r2SCAN ΔSCF gives the Cl–vacancy complex (ClO–VO) in cuprite dicopper oxide (charge -1, atom: Cu with 1 Cl at 2.15 Å and 5 Cu at 2.34 to 2.65 Å, part of the defect) (remark: such values missed their lab check, which had only other elements) a Cu 2p core-level binding energy shift from the defect-free crystal of -0.32 eV, an initial-state component of the copper 2p XPS chemical shift, referenced to the defect-free host of -0.55 eV and a final-state relaxation contribution to the Cu 2p BE shift from the perfect-lattice value of 0.23 eV.
r2SCAN ΔSCF predicts that Al on Si's site next to interstitial Cu in diamond cubic Si (space group Fd-3m) (charge 0, atom: Cu with 1 Al at 2.37 Å and 9 Si at 2.48 to 2.85 Å, part of the defect) (remark: such values missed their lab check, which had only other elements; one k-point can split like atoms by about 0.3 eV) has a Cu 2p binding energy minus that of interstitial copper in charge state +1 of -0.56 eV, an initial-state contribution to the Cu 2p core-level shift relative to interstitial Cu in charge state +1 of -0.56 eV and a final-state contribution to the Cu 2p core-level shift relative to interstitial Cu in charge state +1 of 0.00 eV.